formula	symmetry	system	functional	remark	E_surf [J/m²]
HfVMo	No. 74	(101) face	DFT (r2SCAN)	-	2.70
TaVIr2Ge2	I-42d	(213) surface	DFT (r2SCAN)	may be polar	2.35
Fe8Co3Ni	No. 164	(11-21) face	DFT (r2SCAN)	-	2.72
K3AgAl4O8	No. 14	(010) face	r2SCAN+rVV10	perhaps lowered by a distortion	1.47